Simulation summary

monoclinic SrCaIn2Sn8 (space group C2/m)
functional: HSE06 hybrid DFT
DOS within ~0.4 eV of E_F: 0.364 states/eV per atom
mixing enthalpy with respect to Immm SrInSn4 and Immm CaInSn4: 2.753 meV per atom

tetragonal La5YAu4Ag2 (space group I4mm)
functional: DFT (PBEsol)
DOS within ~0.4 eV of E_F: 0.931 states/eV per atom

tetragonal NbVF6 (space group I4/mmm)
functional: optB86b-vdW+SOC
DOS within ~0.4 eV of E_F: 0.523 states/eV per atom
largest local spin magnetic moment μ_spin: 2.285 μ_B
largest magnitude of the atomic orbital moment μ_L: 0.139 μ_B

HfV3S3Se5 (space group Pm)
functional: r2SCAN+D3(BJ)
DOS within ~0.4 eV of E_F: 0.445 states/eV per atom
spin polarization near the Fermi level: 74.94 %
largest local spin magnetic moment μ_spin: 1.351 μ_B